Computed values

Calculations on the homogeneous gas reaction RuO$_4$ + HCHO → RuO$_2$(HCOO)(OH) (addition route) with PW6B95-D3(BJ)//ωB97X-D3(BJ) (remark: not checked against measurements; spin-contaminated; part of the path wasn't followed, so the barrier may be higher) yield an enthalpy barrier at 298 K with respect to the free reactants on the singlet potential energy surface of 35.8 kJ mol⁻¹. Calculations on the gas-phase reaction Al(C2H5)2(dmap) → AlH(C2H5)(dmap) + C2H4 (dmap: 1-dimethylamino-2-propoxide) with CCSD(T)//PBE0-D3(BJ) (remark: the same calculation in ωB97M-V missed its lab check on main-group barriers) yield an activation enthalpy at 298 K (one step) of 208.3 kJ mol⁻¹. With CCSD(T)//ωB97X-D3(BJ), we obtain for the gas-phase ligand-exchange reaction Si(CH$_3$)$_4$ + BH$_3$ → SiH(CH$_3$)$_3$ + BH$_2$CH$_3$ (remark: not checked against measurements) an enthalpy barrier at 298 K with respect to the free reactants on the singlet potential energy surface of 59.6 kJ mol⁻¹. With PW6B95-D3(BJ)//ωB97X-D3(BJ), we obtain for the insertion Zn(CH$_3$)$_2$(g) + SiF$_2$(g) → Zn(SiF$_2$CH$_3$)(CH$_3$)(g) (remark: the same calculation in ωB97M-V missed its lab check on activation energies) an enthalpy barrier at 298 K with respect to the free reactants on the singlet potential energy surface of -5.2 kJ mol⁻¹. With ωB97M(2)//PBE0-D3(BJ), we obtain for the gas-phase reaction SiMe3(NEt2) + NH3 → SiMe2(NH2)(NEt2) + CH4 (remark: not checked against measurements; the barrier from the reactants' complex may be much higher) a single-step enthalpy of the transition state relative to separated reactants at 298 K of 218.3 kJ mol⁻¹. With r2SCAN-D4//ωB97X-D3(BJ), we obtain for the gas-phase conversion of Zn(C$_2$H$_5$)$_2$ to Zn(C$_2$H$_5$)(CH$_3$O) via protonolysis by CH$_3$OH with release of C$_2$H$_6$ (remark: the same calculation in ωB97M-V missed its lab check on activation energies) an enthalpy barrier at 298 K with respect to the free reactants on the singlet potential energy surface of 43.8 kJ mol⁻¹. With ωB97M-V//ωB97X-D3(BJ), we obtain for the gas-phase ligand exchange SiH3N(CH3)2 + Al(C2H5)3 → SiH2(CH2CH3)(N(CH3)2) + AlH(C2H5)2 (remark: not checked against measurements) an enthalpy barrier at 298 K with respect to the free reactants on the singlet potential energy surface of 43.5 kJ mol⁻¹. Calculations on the gas-phase conversion of MoF$_5$ to MoF$_4$I via protonolysis by HI with release of HF with CCSD(T)//ωB97X-D3(BJ) (remark: the same calculation in ωB97M-V missed its lab check on activation energies; its basis overbinds saddles with such heavy atoms, so the barrier is probably too low) yield an enthalpy of activation at 298 K (doublet pathway, from separated reactants) of 8.6 kJ mol⁻¹.